Relaxed structures from a DFT study of interstitial Na near the interface of SiO2 on Si3N4

They can include metastable forms and reference structures, such as a clean host or a free molecule. Learned potentials proposed many of the starting structures, and made any amorphous part.

A periodic cell (H11N81NaO75Si97, net moment 1 μB), relaxed in r2SCAN:
265
Lattice="11.3 0 0 0 11.3 0 0.0291 0.0511 25.4063" pbc="T T T"
O 6.308 10.094 0.094
Si 6.886 8.579 0.215
N 1.802 6.437 0.332
Si 3.218 9.688 0.294
O 10.539 10.547 0.304
O 8.992 5.875 0.375
N 10.726 7.828 0.41
Si 9.674 2.2 0.642
O 5.008 5.891 0.774
N 4.2 8.325 0.79
O 11.113 2.912 0.902
N 1.689 9.217 0.883
Si 1.182 1.976 1.027
Si 6.135 4.769 1.058
N 3.787 11.104 1.065
N 8.344 3.055 1.238
Si 5.52 10.864 1.238
Si 3.478 3.816 1.326
Si 10.022 6.591 1.403
N 6.297 0.997 1.54
O 2.573 2.512 1.653
N 5.098 3.488 1.721
N 9.287 0.824 1.789
N 6.643 7.914 1.8
Si 10.653 11.082 1.868
Si 7.801 1.553 2.022
N 11.216 5.484 1.996
Si 1.541 6.105 1.959
N 0.699 0.848 2.189
N 2.737 4.957 2.34
Si 5.05 8.373 2.346
N 7.112 5.232 2.441
Si 5.526 2.078 2.646
Si 1.329 9.135 2.588
Si 8.104 3.85 2.734
N 11.006 9.727 2.845
N 5.239 10.012 2.759
Si 7.411 6.908 2.945
N 9.159 7.084 2.893
Si 3.78 10.957 2.862
H 10.283 9.027 2.967
N 1.52 7.483 3.101
N 7.086 2.517 3.353
Si 11.009 4.6 3.46
H 3.523 7.034 3.494
N 2.408 10.137 3.508
N 4.348 1.187 3.58
N 0.908 3.41 3.735
N 9.508 3.836 3.726
N 4.42 7.458 3.668
Si 0.726 1.68 3.8
Si 2.426 4.234 3.857
H 9.748 1.873 4.067
N 10.475 1.265 4.41
Na 5.865 4.352 4.443
Si 9.662 6.707 4.54
N 11.161 5.972 4.641
N 6.813 7.36 4.567
N 3.602 3.486 4.814
N 2.432 5.572 4.848
Si 1.379 6.845 4.771
N 1.981 1.127 4.852
Si 3.555 1.828 5.031
N 8.405 5.537 5.104
Si 1.898 10.704 5.089
H 7.515 2.312 5.188
Si 5.221 7.245 5.172
Si 9.041 4.011 5.454
N 0.327 10.423 5.66
Si 10.28 0.317 5.765
N 9.264 7.772 5.845
N 8.087 2.688 5.947
Si 7.781 6.85 5.93
N 4.882 5.689 6.015
Si 3.361 4.819 6.109
N 1.838 7.71 6.214
N 3.062 10.151 6.243
N 8.914 10.69 6.26
H 10.837 5.018 6.401
H 5.533 10.685 6.409
N 4.162 1.548 6.625
N 5.05 8.299 6.56
N 10.145 4.33 6.671
Si 3.334 8.534 6.81
Si 9.29 9.096 6.891
Si 4.27 11.158 6.966
N 10.729 0.877 7.29
N 2.193 5.205 7.429
N 7.003 6.586 7.409
Si 0.358 10.666 7.369
Si 5.79 5.298 7.453
Si 7.457 2.496 7.552
N 6.102 3.588 7.608
N 7.693 9.181 7.742
Si 7.978 10.919 7.748
Si 1.789 6.819 7.764
N 6.796 0.886 7.884
Si 4.543 2.737 7.949
Si 6.322 8.165 7.865
N 10.752 9.317 7.945
N 1.619 0.242 8.147
N 0.523 3.186 8.304
Si 10.21 3.828 8.271
N 3.144 7.712 8.336
Si 0.507 1.521 8.412
N 8.908 2.729 8.514
Si 1.881 4.102 8.678
N 4.202 10.894 8.69
N 3.161 3.095 8.907
N 4.904 5.57 8.871
N 0.55 7 8.972
Si 5.638 0.47 9.206
N 8.859 11.194 9.198
Si 0.217 8.653 9.316
Si 2.588 11.005 9.44
Si 4.278 7.042 9.454
N 5.594 8.187 9.467
Si 9.39 1.489 9.607
N 5.078 1.969 9.632
N 10.167 4.911 9.599
H 5.263 5.002 9.631
N 1.679 9.586 9.877
N 11.073 1.278 9.978
H 9.308 4.905 10.13
N 1.64 4.857 10.217
Si 0.197 5.786 10.227
N 6.419 10.726 10.292
Si 3.563 2.328 10.403
N 2.415 1.008 10.687
Si 8.014 11.221 10.681
Si 5.826 9.208 10.834
N 10.877 8.743 10.904
N 8.418 1.619 10.996
N 3.826 6.524 11.042
H 8.766 7.114 11.049
Si 0.647 0.889 11.38
Si 2.885 5.047 11.372
Si 1.157 9.251 11.477
N 3.649 3.509 11.717
Si 9.944 7.601 11.778
N 11.122 6.301 11.861
O 7.005 8.796 11.915
N 4.431 9.223 11.915
N 8.675 10.789 12.234
Si 3.737 7.677 12.32
N 0.932 10.71 12.297
N 2.008 8.046 12.415
Si 9.064 1.198 12.503
N 10.766 1.625 12.604
O 2.2 5.45 12.806
O 5.601 4.781 12.918
Si 1.117 6.649 12.948
Si 7.407 9.976 13.003
N 6.061 11.104 13.049
Si 4.522 3.577 13.247
N 9.597 8.224 13.333
Si 4.58 10.288 13.326
H 10.149 9.056 13.519
O 5.408 2.29 13.604
O 3.239 11.177 13.556
O 8.034 1.657 13.701
N 4.643 7.091 13.751
Si 1.678 10.78 13.822
Si 6.001 6.003 13.9
O 7.449 6.797 13.885
Si 6.493 1.181 13.976
Si 0.102 1.92 14.138
O 1.211 3.087 14.167
O 0.801 6.909 14.53
Si 8.399 7.986 14.526
O 3.603 3.785 14.62
O 0.873 0.585 14.652
O 1.506 9.454 14.701
N 7.548 9.48 14.654
N 4.823 9.58 14.91
O 10.264 2.255 15.216
Si 4.5 7.947 15.247
O 6.195 5.195 15.307
Si 2.249 3.307 15.406
O 6.367 0.564 15.492
Si 1.512 8.041 15.466
Si 6.266 10.22 15.637
O 3.032 7.642 15.836
O 9.104 7.794 15.968
O 2.435 1.885 16.229
O 5.616 7.425 16.335
O 1.504 4.36 16.449
Si 6.321 5.994 16.703
Si 10.241 2.016 16.808
O 10.485 5.794 16.815
O 0.8 8.247 16.894
O 8.754 1.538 17.154
Si 9.293 6.803 17.226
O 6.163 9.968 17.248
O 0.088 0.985 17.264
O 7.812 6.121 17.334
Si 1.695 0.91 17.353
Si 0.196 4.675 17.4
O 1.968 10.585 17.473
O 10.563 3.377 17.588
O 5.466 5.137 17.733
Si 1.215 9.269 18.096
O 4.696 2.783 18.333
Si 7.977 1.785 18.538
O 7.287 3.253 18.569
O 9.674 7.514 18.65
Si 5.837 10.769 18.623
O 6.834 0.706 18.726
O 2.268 1.583 18.717
Si 5.807 3.906 18.706
O 11.093 9.726 18.737
O 4.377 0.154 18.753
O 0.595 5.131 18.888
Si 3.837 1.645 19.104
O 2.091 8.41 19.192
Si 9.983 8.85 19.531
O 9.056 1.492 19.701
O 8.565 9.582 19.765
O 6.034 9.834 19.941
O 5.732 4.598 20.16
O 3.84 6.558 20.185
Si 0.744 4.974 20.486
Si 2.51 7.467 20.463
O 3.947 2.121 20.644
O 1.843 3.804 20.7
O 1.325 6.436 20.934
Si 7.377 9.834 20.854
O 10.611 8.731 21.038
Si 4.838 5.601 21.057
Si 8.973 0.981 21.233
O 10.663 4.537 21.282
Si 3.141 3.239 21.483
O 7.672 11.315 21.5
O 10.246 0.053 21.6
O 2.896 8.443 21.712
O 8.963 2.398 22.028
O 3.987 4.544 21.954
O 5.808 6.514 21.95
O 7.291 8.69 22.004
Si 10.842 9.943 22.12
Si 10.057 3.531 22.444
O 1.12 10.245 22.361
O 2.676 2.437 22.783
Si 6.829 7.372 22.851
Si 2.189 9.184 22.95
O 11.296 2.643 22.967
O 8.109 6.452 23.262
O 10.128 9.435 23.477
Si 1.418 2.896 23.652
O 9.364 4.301 23.701
O 1.454 4.578 23.734
O 1.277 8.12 23.779
O 3.679 6.51 23.984
O 3.221 9.798 24.052
Si 8.35 5.335 24.426
N 6.126 7.737 24.371
Si 2.541 5.469 24.563
H 9.577 1.759 24.68
O 1.524 1.829 24.873
O 6.935 4.728 25.004
Si 4.711 7.13 25.107
Si 9.975 9.235 25.066
O 3.363 4.212 25.18
O 8.457 8.855 25.345
Si 1.083 7.954 25.37

A periodic cell (H11N81NaO75Si97, charge -1), relaxed in r2SCAN:
265
Lattice="11.3 0 0 0 11.3 0 0.0291 0.0511 25.4063" pbc="T T T"
O 6.305 10.048 0.077
Si 6.888 8.537 0.208
N 1.785 6.408 0.319
Si 3.223 9.64 0.29
O 10.546 10.517 0.295
O 8.986 5.864 0.378
N 10.721 7.803 0.409
Si 9.678 2.169 0.636
O 5.016 5.848 0.754
N 4.201 8.273 0.777
O 11.118 2.885 0.878
N 1.694 9.18 0.889
Si 1.187 1.95 1.015
Si 6.146 4.731 1.053
N 3.795 11.052 1.051
N 8.352 3.026 1.238
Si 5.529 10.823 1.229
Si 3.484 3.796 1.32
Si 10.019 6.571 1.415
N 6.31 0.958 1.514
O 2.575 2.491 1.636
N 5.106 3.445 1.677
N 9.293 0.791 1.776
N 6.65 7.863 1.785
Si 10.662 11.052 1.862
Si 7.805 1.517 2.014
N 11.209 5.46 1.996
Si 1.535 6.08 1.953
N 0.7 0.821 2.171
N 2.737 4.947 2.321
Si 5.054 8.316 2.331
N 7.113 5.196 2.446
Si 5.524 2.042 2.618
Si 1.339 9.093 2.603
Si 8.105 3.813 2.739
N 5.251 9.952 2.738
N 11.015 9.697 2.84
Si 3.788 10.888 2.846
N 9.163 7.059 2.906
Si 7.417 6.876 2.953
H 10.287 9.008 2.989
N 1.535 7.441 3.106
N 7.085 2.475 3.341
N 4.365 1.104 3.511
Si 11.008 4.585 3.471
H 3.577 6.907 3.474
N 2.417 10.093 3.521
N 0.909 3.391 3.712
N 9.499 3.826 3.737
N 4.429 7.412 3.657
Si 0.715 1.663 3.782
Si 2.449 4.203 3.835
H 9.744 1.875 4.07
N 10.464 1.248 4.393
Na 5.92 4.293 4.509
N 3.7 3.432 4.609
N 11.174 5.961 4.644
Si 9.68 6.709 4.567
N 6.822 7.339 4.564
N 1.982 1.109 4.8
Si 1.413 6.797 4.789
Si 3.561 1.798 4.898
N 2.428 5.489 4.888
Si 1.908 10.697 5.103
H 7.495 2.31 5.224
N 8.442 5.54 5.154
Si 5.226 7.22 5.173
Si 9.051 3.995 5.474
N 0.328 10.434 5.665
Si 10.27 0.335 5.778
N 9.265 7.806 5.846
Si 7.792 6.864 5.939
N 8.059 2.703 5.977
N 4.896 5.687 6.002
Si 3.398 4.748 6.16
N 1.871 7.693 6.209
H 10.955 4.886 6.349
N 3.085 10.179 6.271
N 8.888 10.732 6.282
N 4.165 1.557 6.491
N 5.059 8.298 6.546
H 5.544 10.688 6.519
N 10.233 4.236 6.634
Si 3.349 8.548 6.811
Si 9.273 9.136 6.904
Si 4.281 11.223 7.02
N 10.742 0.905 7.286
N 7.013 6.608 7.418
Si 0.356 10.681 7.374
Si 4.323 3.023 7.474
N 2.227 5.209 7.487
Si 5.8 5.326 7.459
Si 7.417 2.522 7.599
N 6.053 3.598 7.602
N 7.68 9.206 7.744
Si 1.818 6.816 7.782
Si 7.923 10.957 7.788
Si 6.318 8.184 7.866
N 6.751 0.949 7.993
N 10.752 9.33 7.951
N 1.614 0.243 8.155
N 0.612 3.174 8.325
Si 10.278 3.805 8.259
N 3.158 7.741 8.344
Si 0.514 1.518 8.434
N 8.914 2.767 8.52
Si 2.007 4.048 8.726
N 4.183 11.068 8.751
N 3.352 3.027 8.928
N 4.907 5.59 8.869
N 0.586 7.023 8.991
N 8.881 11.209 9.187
Si 0.235 8.675 9.321
Si 5.612 0.571 9.418
Si 4.277 7.049 9.466
N 5.592 8.185 9.466
Si 2.572 11.076 9.482
Si 9.376 1.512 9.606
H 5.156 4.92 9.587
N 10.227 4.905 9.57
N 1.685 9.621 9.895
N 11.049 1.296 9.983
H 9.337 4.962 10.044
N 1.685 4.836 10.237
Si 0.247 5.781 10.213
N 6.497 10.638 10.243
N 5.221 1.773 10.433
Si 3.675 2.302 10.52
N 2.344 1.076 10.707
Si 8.042 11.201 10.674
Si 5.856 9.192 10.836
N 10.879 8.759 10.904
N 8.417 1.606 10.998
H 8.78 7.111 11.026
N 3.821 6.539 11.057
Si 0.641 0.931 11.38
Si 2.886 5.059 11.426
Si 1.15 9.285 11.486
N 3.602 3.541 11.8
N 11.142 6.31 11.843
Si 9.956 7.601 11.759
N 4.446 9.232 11.913
O 7.006 8.77 11.952
N 8.693 10.785 12.244
Si 3.737 7.698 12.323
N 0.903 10.736 12.308
N 2.009 8.086 12.435
Si 9.062 1.204 12.5
N 10.758 1.66 12.612
O 2.199 5.5 12.847
O 5.62 4.779 12.94
Si 1.11 6.687 12.952
Si 7.412 9.981 13.001
N 6.073 11.109 13.056
Si 4.526 3.586 13.275
N 9.61 8.213 13.321
Si 4.587 10.303 13.312
H 10.136 9.068 13.482
O 3.235 11.174 13.553
O 8.038 1.667 13.703
O 5.398 2.308 13.701
N 4.651 7.102 13.757
Si 1.668 10.803 13.817
Si 6.006 6.011 13.906
O 7.462 6.789 13.899
Si 6.496 1.192 13.976
Si 0.102 1.95 14.137
O 1.203 3.125 14.189
O 0.772 6.943 14.533
Si 8.413 7.987 14.515
O 0.888 0.625 14.652
O 3.606 3.822 14.66
O 1.474 9.494 14.724
N 7.563 9.477 14.655
N 4.83 9.594 14.908
O 10.267 2.273 15.23
Si 4.496 7.965 15.244
O 6.192 5.216 15.325
Si 2.252 3.33 15.418
O 6.394 0.563 15.497
Si 1.497 8.069 15.46
Si 6.281 10.224 15.625
O 3.02 7.671 15.821
O 9.117 7.792 15.961
O 2.436 1.903 16.242
O 5.589 7.439 16.359
O 1.503 4.372 16.476
Si 6.307 6.015 16.714
Si 10.248 2.014 16.814
O 10.464 5.778 16.825
O 0.797 8.25 16.902
O 8.764 1.527 17.164
Si 9.287 6.808 17.223
O 6.183 9.967 17.244
Si 1.699 0.912 17.348
O 0.092 0.978 17.268
Si 0.187 4.673 17.412
O 7.798 6.15 17.352
O 1.975 10.586 17.479
O 10.57 3.366 17.614
O 5.466 5.143 17.747
Si 1.22 9.269 18.098
O 4.704 2.774 18.323
Si 7.982 1.779 18.542
O 7.294 3.249 18.565
O 9.68 7.518 18.646
Si 5.847 10.762 18.614
O 4.386 0.145 18.747
O 6.837 0.704 18.739
O 2.275 1.573 18.721
Si 5.811 3.899 18.699
O 11.102 9.732 18.748
O 0.58 5.142 18.899
Si 3.845 1.636 19.094
O 2.091 8.402 19.196
Si 9.989 8.849 19.529
O 9.056 1.488 19.712
O 8.571 9.582 19.766
O 6.039 9.825 19.936
O 5.731 4.575 20.161
O 3.84 6.543 20.181
Si 0.743 4.965 20.492
Si 2.511 7.454 20.462
O 3.957 2.115 20.634
O 1.844 3.793 20.69
O 1.33 6.424 20.944
Si 7.379 9.821 20.852
O 10.612 8.718 21.036
Si 4.838 5.583 21.051
Si 8.972 0.968 21.24
O 10.665 4.523 21.289
Si 3.141 3.225 21.473
O 7.672 11.3 21.506
O 10.245 11.339 21.605
O 2.898 8.427 21.711
O 3.984 4.53 21.949
O 5.815 6.496 21.936
O 8.96 2.385 22.038
O 7.296 8.669 21.995
Si 10.842 9.928 22.122
O 1.121 10.228 22.36
Si 10.063 3.513 22.451
O 2.677 2.414 22.767
Si 6.837 7.347 22.842
O 11.3 2.614 22.956
Si 2.185 9.161 22.95
O 8.118 6.425 23.251
O 10.125 9.413 23.472
Si 1.422 2.87 23.645
O 9.382 4.287 23.709
O 1.45 4.552 23.717
O 1.267 8.103 23.776
O 3.673 6.479 23.972
O 3.222 9.765 24.048
Si 8.359 5.317 24.428
N 6.129 7.699 24.359
Si 2.531 5.444 24.557
H 9.57 1.734 24.673
O 1.531 1.799 24.859
O 6.949 4.699 24.997
Si 4.714 7.087 25.093
Si 9.975 9.208 25.064
O 3.35 4.186 25.17
O 8.455 8.827 25.326
Si 1.076 7.93 25.371

A periodic cell (H11N81NaO75Si97, charge +1), relaxed in r2SCAN:
265
Lattice="11.3 0 0 0 11.3 0 0.0291 0.0511 25.4063" pbc="T T T"
O 6.31 10.126 0.106
Si 6.883 8.609 0.218
N 1.812 6.459 0.336
Si 3.214 9.722 0.288
O 10.525 10.571 0.309
O 8.995 5.879 0.379
N 10.729 7.849 0.415
Si 9.664 2.226 0.642
O 5.001 5.924 0.787
N 4.196 8.362 0.801
O 11.102 2.935 0.923
N 1.682 9.251 0.871
Si 1.17 1.997 1.036
Si 6.128 4.799 1.052
N 3.779 11.141 1.068
N 8.329 3.077 1.238
Si 5.511 10.896 1.242
Si 3.475 3.825 1.313
Si 10.023 6.607 1.395
N 6.283 1.027 1.557
O 2.567 2.528 1.663
N 5.09 3.521 1.742
N 9.277 0.853 1.803
N 6.635 7.955 1.816
Si 10.636 11.107 1.867
Si 7.792 1.58 2.026
N 11.221 5.505 1.998
Si 1.545 6.127 1.956
N 0.687 0.87 2.205
N 2.733 4.958 2.337
N 7.107 5.259 2.435
Si 5.044 8.418 2.354
Si 1.315 9.182 2.567
Si 5.522 2.11 2.658
Si 8.097 3.876 2.73
N 10.992 9.756 2.848
N 5.226 10.059 2.773
Si 7.407 6.93 2.934
N 9.153 7.093 2.894
H 10.278 9.041 2.943
Si 3.767 11.007 2.864
N 1.501 7.531 3.084
N 7.079 2.551 3.363
Si 10.998 4.611 3.447
H 3.476 7.163 3.525
N 2.398 10.173 3.502
N 4.322 1.258 3.608
N 0.894 3.418 3.745
N 9.506 3.842 3.717
N 4.414 7.496 3.684
Si 0.714 1.684 3.815
Si 2.392 4.24 3.844
H 9.72 1.812 4.047
Na 5.801 4.439 4.345
N 10.471 1.269 4.438
Si 9.643 6.703 4.533
N 11.149 5.987 4.641
N 6.809 7.341 4.576
N 2.398 5.653 4.745
Si 1.327 6.911 4.737
N 1.971 1.141 4.887
N 3.503 3.538 4.962
Si 3.535 1.854 5.09
N 8.402 5.518 5.111
Si 1.9 10.709 5.09
H 7.48 2.343 5.186
Si 5.225 7.275 5.177
Si 9.045 3.993 5.444
N 0.335 10.398 5.661
Si 10.286 0.292 5.772
N 8.072 2.684 5.947
Si 7.778 6.826 5.935
N 9.253 7.753 5.851
Si 3.281 4.996 5.989
N 4.854 5.683 6.039
N 1.85 7.69 6.22
N 3.074 10.138 6.232
N 8.92 10.665 6.265
H 10.846 4.995 6.375
H 5.554 10.685 6.386
N 5.062 8.298 6.577
N 4.179 1.535 6.667
N 10.171 4.291 6.65
Si 3.341 8.528 6.82
Si 9.295 9.07 6.898
Si 4.288 11.127 6.96
N 10.739 0.843 7.3
N 2.267 5.161 7.388
N 6.996 6.552 7.412
Si 0.364 10.63 7.372
Si 7.471 2.472 7.549
Si 5.787 5.277 7.473
N 6.06 3.543 7.615
Si 1.816 6.789 7.76
N 7.7 9.154 7.751
Si 7.991 10.891 7.753
N 6.799 0.861 7.905
Si 6.332 8.14 7.884
N 10.762 9.275 7.943
N 1.635 0.2 8.142
Si 4.669 2.545 8.085
Si 10.25 3.787 8.249
N 0.582 3.148 8.267
N 3.165 7.677 8.334
Si 0.528 1.482 8.411
N 8.923 2.706 8.503
Si 1.947 4.05 8.651
N 4.221 10.84 8.685
N 3.264 3.081 8.88
N 4.894 5.535 8.877
N 0.571 6.945 8.951
Si 5.667 0.365 9.236
N 8.879 11.167 9.194
Si 0.232 8.605 9.311
Si 2.596 10.962 9.439
Si 4.29 7.014 9.469
N 5.612 8.144 9.481
Si 9.402 1.464 9.606
N 10.212 4.85 9.591
H 5.249 4.967 9.64
N 5.106 1.862 9.698
N 1.693 9.541 9.87
N 11.088 1.265 9.973
H 9.361 4.825 10.134
N 1.699 4.822 10.176
Si 0.234 5.732 10.22
N 6.468 10.644 10.296
Si 3.573 2.293 10.425
N 2.42 0.988 10.666
Si 8.053 11.175 10.689
N 10.895 8.689 10.896
Si 5.859 9.143 10.864
N 8.433 1.579 10.994
H 8.787 7.055 11.044
N 3.85 6.494 11.051
Si 0.646 0.861 11.386
Si 2.917 5.016 11.37
Si 1.17 9.211 11.475
N 3.675 3.476 11.713
N 11.153 6.251 11.846
Si 9.961 7.546 11.777
O 7.039 8.744 11.938
N 4.455 9.184 11.92
N 8.705 10.753 12.24
Si 3.755 7.644 12.335
N 0.951 10.678 12.282
N 2.024 8.007 12.406
Si 9.081 1.169 12.508
N 10.782 1.599 12.602
O 2.216 5.405 12.792
O 5.61 4.751 12.926
Si 1.138 6.609 12.948
Si 7.435 9.94 13.018
N 6.087 11.069 13.039
Si 4.54 3.544 13.262
N 9.614 8.169 13.331
Si 4.605 10.257 13.331
H 10.19 8.981 13.534
O 3.258 11.144 13.535
O 5.422 2.25 13.595
O 8.049 1.63 13.697
N 4.652 7.059 13.76
Si 1.698 10.75 13.815
Si 6.012 5.97 13.917
O 7.46 6.76 13.897
Si 6.511 1.146 13.975
Si 0.119 1.894 14.142
O 1.225 3.063 14.168
O 0.825 6.876 14.526
Si 8.416 7.946 14.535
O 0.893 0.556 14.638
O 3.615 3.752 14.621
O 1.525 9.419 14.682
N 7.57 9.446 14.663
N 4.843 9.552 14.909
O 10.275 2.223 15.211
O 6.196 5.163 15.323
Si 4.514 7.922 15.256
Si 2.259 3.282 15.414
O 6.385 0.531 15.487
Si 1.527 8.014 15.469
Si 6.284 10.189 15.649
O 3.047 7.62 15.843
O 9.126 7.768 15.971
O 2.44 1.86 16.232
O 5.639 7.404 16.333
O 1.522 4.345 16.448
Si 6.335 5.971 16.715
Si 10.249 1.997 16.808
O 10.504 5.777 16.821
O 0.807 8.233 16.888
O 8.757 1.537 17.15
Si 9.31 6.781 17.237
O 0.092 0.959 17.259
O 7.829 6.096 17.334
O 6.165 9.948 17.256
Si 1.699 0.89 17.362
Si 0.214 4.657 17.404
O 1.977 10.567 17.473
O 10.585 3.357 17.582
O 5.471 5.135 17.753
Si 1.22 9.252 18.096
O 4.692 2.782 18.35
Si 7.979 1.781 18.536
O 7.286 3.247 18.574
Si 5.838 10.763 18.626
O 6.841 0.695 18.716
O 2.267 1.571 18.724
Si 5.808 3.9 18.724
O 9.681 7.498 18.659
O 11.098 9.709 18.734
O 4.38 0.151 18.756
O 0.613 5.114 18.891
Si 3.835 1.638 19.116
O 2.097 8.395 19.19
Si 9.987 8.839 19.535
O 9.061 1.492 19.698
O 8.568 9.571 19.768
O 6.035 9.83 19.945
O 5.739 4.592 20.179
O 3.848 6.553 20.197
Si 0.749 4.97 20.491
Si 2.516 7.461 20.466
O 3.942 2.111 20.658
O 1.842 3.798 20.721
O 1.33 6.433 20.939
Si 7.38 9.836 20.853
O 10.615 8.733 21.044
Si 4.843 5.597 21.071
Si 8.974 0.984 21.229
O 10.662 4.542 21.284
Si 3.144 3.235 21.495
O 7.675 11.317 21.496
O 10.248 0.06 21.602
O 2.899 8.447 21.71
O 8.961 2.402 22.027
O 3.988 4.542 21.969
O 5.807 6.513 21.971
O 7.289 8.7 22.012
Si 10.844 9.951 22.117
Si 10.051 3.537 22.44
O 1.122 10.256 22.362
O 2.677 2.443 22.803
Si 6.826 7.386 22.856
Si 2.194 9.195 22.942
O 11.288 2.655 22.979
O 8.111 6.476 23.276
O 10.131 9.447 23.481
Si 1.412 2.908 23.655
O 9.352 4.306 23.701
O 1.45 4.591 23.749
O 1.284 8.131 23.777
O 3.681 6.535 23.989
O 3.225 9.815 24.049
Si 8.349 5.347 24.423
N 6.124 7.763 24.382
Si 2.546 5.487 24.557
H 9.576 1.776 24.685
O 1.511 1.848 24.887
O 6.927 4.751 25.006
Si 4.706 7.161 25.113
Si 9.973 9.255 25.066
O 3.377 4.231 25.173
Si 1.085 7.974 25.365
O 8.459 8.872 25.366
